First-principles data

[r²SCAN0] Ba5Sb2OTe (#123): calculated smallest direct gap = 1.896 eV
[r2SCAN] CrAu2 (Pnma) (remark: not the ground state): energy of formation = -0.02 eV per atom
[r²SCAN+D4] β-gallium(II) sulfide, uniaxially strained by -1.5% along [11-20]: mean electron mass = 0.48 electron masses
[SCAN+rVV10] CdNi8 (#139) (remark: doubtful: it includes the strain energy of another functional's geometry): energy of formation = 0.10 eV per atom
[r2SCAN] SnAu3 (#225): energy of formation = 0.03 eV per atom
[SCAN] D03 AlCu3, uniaxially strained by +0.5% along [111]: density of states within about 0.2 eV of the Fermi level = 0.256 states/eV per atom, mean Fermi velocity = 12.23 10⁵ m/s
[MACE-MPA-0 (machine-learned potential)] Cu7W (#225): shear modulus (Hill average) = 45.64 GPa, Young's modulus (Hill average) = 124.4 GPa, elastic constant C11 = 175.2 GPa, elastic constant C12 = 139.0 GPa, elastic constant C44 = 83.13 GPa, Poisson's ratio (Hill average) = 0.363
[PBEsol] IrRu5 (#38) (remark: doubtful): density of states within about 0.2 eV of the Fermi level = 0.738 states/eV per atom
[mBEEF] Ti6NbWFe4 (I4/mmm): density of states within about 0.4 eV of the Fermi level = 0.599 states/eV per atom
[LDA] Bi2CdMgNaRb (#25): calculated band gap = 0.00 eV
[HSE06] MoNb2Al (#225) (remark: doubtful: it includes the strain energy of another functional's geometry): energy of formation = -0.16 eV per atom
[PBEsol] AlHf4C3 (#194): energy of formation = -0.88 eV per atom
[HSE06] CuIr6Fe (#123): density of states within about 0.2 eV of the Fermi level = 0.638 states/eV per atom, spin polarisation near the Fermi level = -22.00 %, largest spin moment on one atom = 3.615 μB
[r2SCAN] V2Zr2CN3 (#65): density = 6.503 g/cm³, mean distance to the nearest neighbour = 2.125 Å, lattice constant a = 6.253 Å, lattice constant b = 8.825 Å, lattice constant c = 3.132 Å, mean distance from the Zr site to its 6 nearest neighbours = 2.211 Å
[GW (G₀W₀@r²SCAN)] C2H6Zn (#14), external pressure of 4 GPa: calculated smallest direct gap = 6.526 eV
[HSE06] NiRh4 (#166) (remark: doubtful): volume = 13.3 Å³ per atom
[HSE12] W18O49 (P2/m), +0.75% biaxial strain in the (001) plane: density of states within about 0.4 eV of the Fermi level = 0.144 states/eV per atom, energy relative to the unstrained cell = 2.311 meV/atom, mean in-plane stress, positive in tension = 3.838 GPa
[revM06] C5H8S3 (#15): calculated band gap = 5.04 eV
[r2SCAN] Zn3HgSe3Te (#44): hole mass (harmonic mean over directions) = 0.204 m_e
[B1WC] C10H8BrP3O2 (#11): calculated band gap = 3.26 eV
[HSE06+BSE] arsenic(III) oxide (#160), uniaxially strained by -1% along [1-100]: refractive index at 589 nm with excitons = 2.021 [experiment: unstrained As2O3 (claudetite): refractive index 1.92 (biaxial crystal)]
[HSE06+D3] Sn6H16O4P2 (#2), +1.5% biaxial strain parallel to (100), zero out-of-plane strain: mean electron mass = 0.60 electron masses
[PET-OMat-S (machine-learned potential)] ZnCd2MgTe4 (#160), ordered R3m structure with 30% unlike-atom pairs: bulk modulus = 36 GPa
[HSE06] tin(II) oxalate (#15), (001) biaxial strain, ε = -1%: calculated smallest direct gap = 3.736 eV